Simulation summary

Q: What does r²SCAN+rVV10 shifted to the HSE06 gap give for Br6Cs2Cu2Pd in C2/m?
A: The refractive index at 589 nm in a direction 5° from the a axis is 1.95, the refractive index along the b axis at 589 nm is 3.60 and the index of refraction at 589 nm almost perpendicular to the ab-plane is 3.01.

Q: What does r²SCAN shifted to the HSE06 gap give for K5Zr2F13 in C2/m?
A: The index of refraction at 589 nm almost perpendicular to the ab-plane is 1.43, the refractive index at 589 nm in a direction 6° from the a axis is 1.44 and the refractive index along the b axis at 589 nm is 1.45.